Calculated properties

| Compound | Case | Functional | Remark | Segregation energy from the same sort of site in bulk CuAl$_2$ (negative if bound) at the most stable site [eV] |
|---|---|---|---|---|
| Ta substituting for Al at the Σ5 (310)[001] symmetric tilt grain boundary in θ-CuAl2 | 1.1 solute atoms/nm² | DFT-r2SCAN | not checked against measurements; may include another fault beside the boundary | -0.40 |